compound	space group	system	functional	remark	formation energy E<sub>f</sub> [eV]
Ni6AlTe2	Cm	neutral Te vacancy (8-fold site), 36-atom cell, from the pure elements	r²SCAN	-	2.41
tetragonal SrTa<sub>2</sub>O<sub>6</sub>	#123	neutral interstitial strontium, 36-site supercell, all Δμ = 0 relative to the elemental phases	DFT-LDA	doubtful: it includes the strain energy of another functional's geometry	-3.56
tetragonal Mn<sub>2</sub>CoNi<sub>5</sub>	#123	neutral vacancy on the manganese sublattice (next to 4 Co and 8 Ni), 32-site supercell, all Δμ = 0 relative to the elemental phases	GGA-PBEsol	-	2.25
InAlAsSb	P3m1	neutral In-on-Al antisite, 36-atom cell, from the pure elements	PET-OMat-S (machine-learned potential)	-	0.28
monoclinic Sn<sub>4</sub>S<sub>3</sub>SeTe<sub>4</sub>	#8	neutral vacancy on the selenium sublattice, 48-site supercell, all Δμ = 0 relative to the elemental phases	DFT-LDA	doubtful: it includes the strain energy of another functional's geometry	0.56
monoclinic CaNbSi<sub>2</sub>O<sub>7</sub>	#5	neutral vacancy on the silicon sublattice, 33-site supercell, all Δμ = 0 relative to the elemental phases	GGA-PBEsol	-	3.69
trigonal Mg<sub>3</sub>Pd<sub>4</sub>In<sub>2</sub>	#164	neutral vacancy on the indium sublattice, 36-site supercell, all Δμ = 0 relative to the elemental phases	r2SCAN+rVV10	-	2.41
monoclinic B<sub>6</sub>P<sub>3</sub>AsSb<sub>2</sub>	#8	neutral arsenic antisite on the boron site (next to 1 P), 36-site supercell, all Δμ = 0 relative to the elemental phases	rev-vdW-DF2	doubtful: it includes the strain energy of another functional's geometry	3.46
Sr3Zn8Ga3	C2/m	neutral B interstitial, 28-atom cell, from the pure elements	vdW-DF3-opt1	doubtful: it includes the strain energy of another functional's geometry	0.30
tetragonal Fe<sub>9</sub>Pt<sub>2</sub>Ni	#123	neutral iron antisite on the platinum site, 48-site supercell, all Δμ = 0 relative to the elemental phases	PET-OMat-S (machine-learned potential)	-	1.01
trigonal CrCdO<sub>6</sub>I	#149	neutral vacancy on the oxygen sublattice, 27-site supercell, all Δμ = 0 relative to the elemental phases	r2SCAN+rVV10	not the ground state	2.61
orthorhombic SnSiGe<sub>2</sub>	#21	neutral vacancy on the silicon sublattice (site 1 of 2), 24-site supercell, all Δμ = 0 relative to the elemental phases	SCAN+rVV10	doubtful: it includes the strain energy of another functional's geometry	2.64
cubic Cs<sub>4</sub>HF<sub>3</sub>	#221	neutral vacancy on the cesium sublattice (next to 6 F), 32-site supercell, all Δμ = 0 relative to the elemental phases	PET-OMat-S (machine-learned potential)	-	2.36
tetragonal MgPt<sub>9</sub>Al<sub>2</sub>	#123	neutral vacancy on the platinum sublattice (site 1 of 4), 48-site supercell, all Δμ = 0 relative to the elemental phases	GGA-PBEsol	-	2.06
monoclinic W<sub>2</sub>V<sub>2</sub>S<sub>5</sub>Te<sub>3</sub>	#6	neutral sulfur antisite on the tungsten site (3-fold site), 24-site supercell, all Δμ = 0 relative to the elemental phases	r²SCAN	doubtful: it includes the strain energy of another functional's geometry	2.92
monoclinic Ba<sub>4</sub>PdSeI<sub>2</sub>	#10	neutral interstitial palladium, 32-site supercell, all Δμ = 0 relative to the elemental phases	r²SCAN	doubtful	-0.32